DFT results

Crystal; Space group; Case; Method; Remark; Result
a-GeSe; -; reaction Ge-Ge + H2O → Ge-OH + H-Ge of one molecule with one Ge-Ge bond, at one 2.65 Å bond picked for a low transition state, with the attacked Ge bonded to 2 Se and 2 Ge, and the leaving Ge to 2 Se and 2 Ge at angles of 99°, 108° and 140° to the bond; PBE0-D3(BJ) on r²SCAN+rVV10 geometries; "a learned potential made the glass; the highest of 2 saddles"; computed gap of the cell at Γ (at the transition state) 1.94 eV
a Ge vacancy near the interface of GeO2 on Ge(001); -; 0.1 Å into the amorphous GeO2 from interface 2, at a site bonded to 1 Ge + 3 O; HISS; "one site in one model; the defect moves or rebonds away from this site; includes a wider rearrangement of the stack; the carrier is trapped on other atoms nearby; not converged with the cell's size; the same calculation in HSE06 missed its lab check"; effective correlation energy U (charge 0) 3.13 eV
4H-SiC; P6₃mc, no. 186; Cu substituting for Si, 4H polytype, hexagonal (h) Si site, charge -2, 1 unpaired electron, no free-carrier scattering, 1e20 defects/cm³; PBEsol (partly with r²SCAN force constants) + T-matrix and Boltzmann transport; "the same calculation in r2SCAN missed its lab check on dopants that give free carriers; leaves out scattering by the defect's spin or reorientation; rough, as its electronic state depends on the k-points; sensitive to a small gap between the defect's levels"; "mean phonon-defect scattering rate from the mass change alone (2 THz) 0.15 ns⁻¹; mean phonon-defect scattering rate from the mass change alone (3 THz) 0.91 ns⁻¹; mean phonon-defect scattering rate from the mass change alone (4 THz) 4.0 ns⁻¹; mean phonon-defect scattering rate from the mass change alone (6 THz) 66 ns⁻¹; mean phonon-defect scattering rate from the mass change alone (8 THz) 93 ns⁻¹; mean phonon-defect scattering rate from the mass change alone (12 THz) 46 ns⁻¹"
amorphous InGaO_x (In/Ga = 2/1); -; Ga atom (bonded to 6 O at 1.91 to 2.08 Å), defect-free, quenched sample 5; r2SCAN; "such values missed their lab check; a learned potential made the glass"; "quadrupole coupling C_Q of ⁷¹Ga 12.2 MHz; field-gradient asymmetry η 0.57"
GaAs (111)A (clean, 2x2 reconstruction); -; "reaction Sb(CH3)3(g) → Sb(CH3)2* + CH3* (dissociative adsorption; Sb(CH3)2 goes to the Ga atom and CH3 to the As atom) at two bonded surface atoms (bare Ga and bare As), 1.66 nm² cell"; r²SCAN+rVV10; a structure isn't fully relaxed; "Sb-Ga distance at the transition state (a bond that the reaction forms) 2.62 Å; C-As distance at the transition state (a bond that the reaction forms) 2.81 Å; Sb-C distance at the transition state (a bond that the reaction breaks) 3.09 Å; lower bound on the transition state's imaginary frequency 308 cm-1"
clean m-HfO₂(1̄11); -; "surface Hf atom (bonded to 5 O, and to O of the adsorbate; 1.1 Å below the adsorbate-free surface's top heavy atom) beside intact adsorbed EtCOOH, coverage 0.76 per nm²"; r²SCAN on r²SCAN+rVV10 geometries; "at best metastable, as a reacted form is lower; a bond of the surface opens"; "Bader charge of Hf (ground state) 2.62 e; Bader charge of Hf (with the core hole, counting its charge) 2.76 e"
amorphous InGaO_x (In/Ga = 1/5); -; "O atom (bonded to 3 Ga; 2.64 Å from the defect) at an O vacancy (charge +2; the missing O was bonded to 4 Ga; nearest metals Ga at 2.1 Å, Ga at 2.3 Å, Ga at 2.4 Å, Ga at 2.7 Å and Ga at 3.1 Å)"; r2SCAN; "not checked against measurements; a learned potential made the glass; includes a lasting rearrangement of the glass; without the cell's charged background, about 0.2 eV higher per unit of positive charge; with the core hole its sign may differ"; "initial-state O 1s binding-energy shift (relative to its element's mean in the defect-free film) 0.66 eV; initial-state O 1s binding-energy shift (relative to the same atom without the defect) 0.33 eV"
the reaction Ru(dmbd)(CO)3* → Ru(dmbd)(CO)2* + CO* on Ru(10-15) precovered with 5.9 NH per nm²; -; 1.69 nm² cell, dmbd: 2,3-dimethylbutadiene; rev-vdW-DF2; "this method missed its lab check on clean surfaces' barriers; the barrier may be far too high, as the path may not begin at the reactant's lowest pose; the layer rearranges into a higher form than its reference, and a lower one may exist; the search may have missed a lower arrangement of the layer; the barrier may be far too high, as the top wasn't joined to the reactant; no saddle, as the path falls straight to the products"; energy of the proposed path's top relative to the gas-phase reactant -2.48 eV